the (110) GdPdBi surface (space group F-43m) (4.7 Å thick film) was studied in HSE, where its E_vac − E_VBM equals 3.4 eV.
the (010) CaMg₃Zn surface (space group P2₁/m) (8.5 Å thick film) was studied in HSE, where its calculated E_g equals 0.0 eV.